{"compound": "In3Al2GaP3As3", "space_group": "P31m", "method": "HSE06", "remark": "doubtful: it includes the strain energy of another functional's geometry", "ΔE_mix vs. P3m1 InGaPAs and P3m1 InAlPAs [meV/atom]": 0.004}